Calculated properties

monoclinic ordered La3SiTe1.5Se0.5 [C2/m] was studied in r2SCAN+rVV10, where its modulus of rigidity equals 34.2 GPa, its E equals 86.6 GPa, its Poisson ratio equals 0.26, its crystallographic density Dx equals 5.88 g/cm^3, its hydrostatic bulk modulus equals 61.4 GPa and its universal anisotropy index (5G_V/GR + KV/KR − 6) equals 1.7.
Within r2SCAN+rVV10, hexagonal HoCsS2 [P6_3/mmc] is found to have a magnitude of CQ(S) of 0.395 MHz and a frequency of the uppermost S NQR line of 0.197 MHz.
Within r2SCAN meta-GGA, monoclinic Pt2PdF9 [C2] is found to have a minimum Pt–F interatomic distance of 1.92 angstrom and a minimum Pd–F interatomic distance of 2.13 angstrom.
Within r2SCAN+rVV10, monoclinic ordered La4Sb1.5As1.5 [C2] is found to have an average Bader volume of La of 25.0 Å³, an average Bader volume of Sb of 40.0 Å³ and an average Bader volume of As of 33.7 Å³.
monoclinic La6P2NS3 [C2/m] was studied in r2SCAN+rVV10, where its optical absorption per unit volume of a small spherical particle in water between 400 and 700 nm equals 7.9 μm²/μm³ and its optical absorption per unit volume of a small spherical particle in water between 700 and 1350 nm equals 27 μm²/μm³.
Within HSE06 hybrid DFT, trigonal HgCu2Cs3F9 [P-3m1] is found to have a computed minimum vertical gap between the valence and conduction bands of 3.05 eV.
monoclinic Zn4Co2La3 [C2/m] was studied in r2SCAN meta-GGA, where its computed VBM–CBM gap equals 0.00 eV.
Within r2SCAN meta-GGA, monoclinic InPd6Sr2Ge [C2/m] is found to have a single-crystal elastic constant C46 of -10.7 GPa.
Within r2SCAN meta-GGA, tetragonal Sn4Pd3NiCa2 [P-4m2] is found to have a Fermi-level DOS projected onto Ca 3d orbitals (per eV per Ca atom) of 0.36, a Fermi-level DOS projected onto Ni 3d orbitals (per eV per Ni atom) of 0.69, a Fermi-level DOS projected onto Pd 4d orbitals (per eV per Pd atom) of 0.23, a Fermi-level DOS projected onto Sn 5s orbitals (per eV per Sn atom) of 0.053 and a Fermi-level DOS projected onto Sn 5p orbitals (per eV per Sn atom) of 0.49.
Within r2SCAN+rVV10, monoclinic ordered La3AsTe0.5Se1.5 [C2/m] is found to have a single-crystal elastic constant C11 of 162 GPa, a single-crystal elastic constant C12 of 22.6 GPa, a single-crystal elastic constant C13 of 27.2 GPa, a single-crystal elastic constant C22 of 121 GPa, a single-crystal elastic constant C23 of 70.2 GPa and a single-crystal elastic constant C33 of 114 GPa.
Within r2SCAN meta-GGA, Sm5Ru2 [C2/c] is found to have a single-crystal elastic constant C11 of 81.3 GPa, a single-crystal elastic constant C12 of 40.9 GPa, a single-crystal elastic constant C13 of 42.3 GPa, a single-crystal elastic constant C22 of 85.3 GPa, a single-crystal elastic constant C23 of 50.8 GPa and a single-crystal elastic constant C33 of 90.3 GPa.
K3Li2NbF9 [P-3m1] was studied in r2SCAN meta-GGA, where its ΔE_hull equals 42 meV atom⁻¹, its crystal binding energy relative to isolated atoms equals 4.50 eV atom⁻¹ and its crystallographic density Dx equals 3.19 g/cm^3.
Within r2SCAN meta-GGA, tetragonal Sn4InRh3Ba2 [P-4m2] is found to have an optical absorption per unit volume of a small spherical particle in water between 400 and 700 nm of 26 μm²/μm³ and an optical absorption per unit volume of a small spherical particle in water between 700 and 1350 nm of 7.0 μm²/μm³.
Within r2SCAN meta-GGA, BaSr2CaAg [P4/mmm] is found to have a magnetic moment per atom of 0.01 μ_B/atom.
Within r2SCAN meta-GGA, orthorhombic Fe2TlSe2 [Cmcm] is found to have a max. atomic-sphere spin moment ms of 3.04 μB.
The 237Np Mössbauer parameters of rhombohedral NpIn2NaBr6 [R3] was studied in r2SCAN meta-GGA, where its Np isomer shift relative to NpAl2 equals 29 mm/s.
hexagonal Ba3SbBO3 [P6_3/mmc] was studied in HSE06 hybrid DFT, where its computed VBM–CBM gap equals 2.35 eV.
trigonal LaLiCs2I6 [P-3m1] was studied in r2SCAN + SOC, where its VB spin splitting equals 0.00 meV, its valence-band spin-splitting constant equals 0.00 eV Å, its conduction band spin-splitting energy equals 0.00 meV and its SOC-induced spin-splitting parameter α (conduction band) equals 0.00 eV Å.
Within r2SCAN meta-GGA, hexagonal Ni17Y2 is found to have an average Bader volume of Y of 13.8 Å³ and an average Bader volume of Ni of 12.1 Å³.
monoclinic Sc3AsTe [P2_1/m] was studied in r2SCAN meta-GGA, where its minimum Sc–As interatomic distance equals 2.69 angstrom and its minimum Sc–Te interatomic distance equals 2.99 angstrom.
Zn3GaAl3 [P63/m] was studied in r2SCAN meta-GGA, where its EFG Vzz (Zn) equals -1.41 ×10²¹ V/m², its zinc electric field gradient (EFG) asymmetry parameter equals 0.49, its magnitude of CQ(Zn) equals 4.16 MHz, its frequency of the uppermost Zn NQR line equals 1.20 MHz, its EFG Vzz (Ga) equals -0.24 ×10²¹ V/m² and its gallium electric field gradient (EFG) asymmetry parameter equals 0.00.
tetragonal Ga3Nb [I4/mmm] was studied in r2SCAN meta-GGA, where its average Bader volume of Nb equals 15.8 Å³ and its average Bader volume of Ga equals 15.6 Å³.
Within r2SCAN + SOC, CsThS2F [P21/m] is found to have a VB spin splitting of 0.00 meV, a valence-band spin-splitting constant of 0.00 eV Å, a conduction band spin-splitting energy of 0.00 meV and a SOC-induced spin-splitting parameter α (conduction band) of 0.00 eV Å.
Within r2SCAN meta-GGA, hexagonal Cd2Ag3Sr [P6/mmm] is found to have a mean atomic volume of 22.9 A^3/atom.
ZnInRhO4 [Imma] was studied in r2SCAN meta-GGA, where its conduction-band density-of-states effective mass equals 0.53 m_e, its effective density of states in the conduction band at 300 K equals 9.6e+18 cm⁻³, its gap to the next-higher conduction band equals 0.92 eV, its effective mass of a hole (m*h) equals 2.3 m_e, its density of states effective mass of holes equals 2.2 m_e and its effective DOS Nv (T = 300 K) equals 8.3e+19 cm⁻³.
Within r2SCAN meta-GGA, rhombohedral SnZn3Y4 [R-3m] is found to have a DOS at EF of 0.63 per eV per atom.
Within r2SCAN meta-GGA, orthorhombic Sn2TaTi3 [Cmmm] is found to have a real dielectric function ε1(633 nm) of -0.46 and an imaginary dielectric function ε2(633 nm) of 23.
tetragonal PtCs3H5 [P4/mbm] was studied in HSE06 hybrid DFT, where its computed minimum vertical gap between the valence and conduction bands equals 3.65 eV, its computed Eg^SOC equals 3.03 eV and its computed SOC-corrected minimum direct gap equals 3.61 eV.
trigonal AgAlS2 (silver aluminum sulfide) [P3m1] was studied in r2SCAN meta-GGA, where its average Bader volume of Ag equals 20.8 Å³, its average Bader volume of Al equals 4.6 Å³ and its average Bader volume of S equals 24.0 Å³.
Within r2SCAN+rVV10, hexagonal Bi2RhSr6 [P-62m] is found to have a mean atomic volume of 35.8 A^3/atom.
Hf5Fe3 [P4/mmm] was studied in r2SCAN meta-GGA, where its width of the hyperbolic region equals 0.00 eV and its interband ε2 averaged over 800–2500 nm equals 33.
Within r2SCAN meta-GGA, orthorhombic CoY6S4 [Cmcm] is found to have an average spin moment per Co atom including induced moments of 1.19 μB.